{"compound": "ruthenium (Ru)", "space_group": "Fmm2", "method": "r2SCAN", "4d-projected electron count per Ru site in the occupied bands": 7.1, "normalized first moment of the occupied Ru 4d projected density of states about E_F [eV]": -3.26}
{"compound": "Bi4Pt3Sr3", "space_group": "I-43d", "method": "r2SCAN+rVV10", "E_f [eV/atom]": -0.7}
{"compound": "Zn2NiTi2", "space_group": "P4/nmm", "method": "r2SCAN", "N_3d(E_F) of Ti in states/(eV·Ti atom)": 0.77, "N_3d(E_F) of Ni in states/(eV·Ni atom)": 0.44, "N_3d(E_F) of Zn in states/(eV·Zn atom)": 0.011}
{"compound": "ZrCo4Sn", "space_group": "F-43m", "method": "r2SCAN", "CIELAB lightness": 82, "CIE a*": 3, "colour coordinate b*": 4, "CIELAB chroma C*": 5}
{"compound": "MgV3O(PO4)3", "space_group": "P21/m", "method": "r2SCAN+U", "energy above hull (E_hull) [meV/atom]": 60, "mass per unit volume [g cm⁻³]": 3.41}
{"compound": "MoNb4Co2Se12", "space_group": "C2/m", "method": "HSE06", "theoretical E_gap [eV]": 0.0}
{"compound": "C12H12CrO6", "space_group": "R3", "method": "r2SCAN+rVV10", "band gap pressure coefficient [meV/GPa]": 31.8, "theoretical band-gap deformation potential dE_g/d ln V [eV]": -0.44, "theoretical volume deformation potential of the minimum direct band gap [eV]": -0.52, "bulk modulus under hydrostatic loading [GPa]": 13.8}
{"compound": "Rb2LiNiF6", "space_group": "I4/mmm", "method": "r2SCAN+U", "distance between the nearest nickel and fluorine atoms [Å]": 1.83, "distance between the nearest lithium and fluorine atoms [Å]": 1.93, "distance between the nearest rubidium and fluorine atoms [Å]": 2.87}